{"formula": "AsLa4N2Te2", "sg": "C2/m", "xc": "r²SCAN+rVV10", "ΔEf [eV/atom]": -1.74}
{"formula": "Al2NbPt9", "sg": "P4/mmm", "xc": "r²SCAN", "ε″ (interband, 3 eV)": 21, "ε″ (interband, 5 eV)": 6.7}
{"formula": "NaGaP2Se6", "sg": "P-31c", "xc": "r²SCAN+rVV10", "mh (∥ ab) [m0]": 2.5, "hole effective mass along c [m0]": 11}
{"formula": "Co2CuGe", "sg": "I4/mmm", "xc": "r²SCAN", "Ge 4p PDOS per atom integrated over occupied states": 3.3, "EF-referenced center of mass of the occupied Ge 4p partial DOS [eV]": -4.72}
{"formula": "LiO5TeV", "sg": "P212121", "xc": "r²SCAN", "first-order pressure coefficient of the electronic gap [meV/GPa]": -105, "calculated slope of Eg versus the natural logarithm of volume [eV]": 4.08, "calculated hydrostatic deformation potential of the lowest direct gap (dE/d ln V) [eV]": 3.36, "bulk modulus under hydrostatic loading [GPa]": 38.8}
{"formula": "CNbSnV", "sg": "P-3m1", "xc": "r²SCAN", "ρλ figure of merit along the worst transport axis [×10⁻¹⁶ Ω m²]": 37.9}
{"formula": "C8H5NiS5", "sg": "P21", "xc": "r²SCAN+rVV10", "occupied S 3p band centre relative to the VBM [eV]": -3.89}
{"formula": "Co2GaNb", "sg": "P63/mmc", "xc": "r²SCAN", "Bader partial charge averaged over Co sites [e]": -0.61, "Bader partial charge averaged over Nb sites [e]": 1.19, "Bader partial charge averaged over Ga sites [e]": 0.02}
{"formula": "Cl4Cs2Hg2Mn", "sg": "I4/mmm", "xc": "r²SCAN+rVV10", "net magnetic moment μ [μB per atom]": 0.00}
{"formula": "GaLa2MgN", "sg": "P4/mmm", "xc": "r²SCAN", "ε″ (interband, 0.5 eV)": 37, "ε″ (interband, 0.75 eV)": 25, "ε″ (interband, 1 eV)": 25, "ε″ (interband, 1.25 eV)": 21, "ε″ (interband, 1.5 eV)": 16, "ε″ (interband, 2 eV)": 18}
{"formula": "OsSSb", "sg": "P21/c", "xc": "r²SCAN", "Bader partial charge averaged over Os sites [e]": 0.05, "Bader partial charge averaged over Sb sites [e]": 0.56, "Bader partial charge averaged over S sites [e]": -0.61}
{"formula": "Al2BaPd5", "sg": "Immm", "xc": "r²SCAN", "free-carrier plasma energy without interband screening [eV]": 4.20, "smallest principal Drude plasma energy ħω_p [eV]": 3.49, "Q_LSP (−ε′/ε″) at 633 nm": 0.11, "solar absorptance αs (opaque) [%]": 42, "luminous transmittance of a 10 nm thick film [%]": 25, "spectral extent of optical hyperbolicity [eV]": 0.00}